## monoclinic HfO2 in P21/c, Mg on Hf's site next to S on O's site
HSE06 results
remark: Mg_Hf–S_O(+6) may not be converged; shallow levels aren't counted
q_max (most positive stable charge): 6 e

## 4H-carborundum in No. 186, F-for-C substitution paired with a C vacancy
HSE06 results
remark: shallow levels aren't counted
q_max (most positive stable charge): 3 e
lower limit of the stable charge-state range: -1 e